Simulation summary

We ran HSE06 on NdCu₂O₄ in C2/c (remark: 4f levels left out) and found that its calculated band-gap energy is 1.83 eV.
We ran LDA on Co₄AgSb₁₂ in Im3̄ and found that its calculated band-gap energy is 0.00 eV.
We ran HSE06 on NaGaTi₂O₆ in Cmcm and found that its calculated band-gap energy is 4.80 eV.
We ran HSE06 on CaHfGeO₅ in C2/c and found that its calculated band-gap energy is 5.62 eV.
We ran HSE06 on Hf₂SeS₃ in P3̄m1 and found that its calculated band-gap energy is 1.52 eV.
We ran r2SCAN+rVV10 on BiMgSbO6 in P42nm and found that its calculated band-gap energy is 0.77 eV.
We ran HSE06 on Sr4Ca2Mn2TiGe3O18 in P-3 and found that its calculated band-gap energy is 3.02 eV.
We ran HSE06 on GdBi₃₁O₁₆Se₃₂ in P4mm and found that its calculated band-gap energy is 1.22 eV.
When Ca₄MgTe₃Se₂ in C2/m is calculated with G0W0 with spin-orbit coupling, the calculated band-gap energy is 3.35 eV.
When V₂TeO₇ in Pca2₁ is calculated with r2SCAN, the calculated band-gap energy is 2.81 eV.
We ran HSE06 on Cu₂Sc₂O₅ in Pna2₁ and found that its calculated band-gap energy is 3.51 eV.
We ran HSE06 on HgZn₂Te₃ in Cc and found that its calculated band-gap energy is 1.44 eV.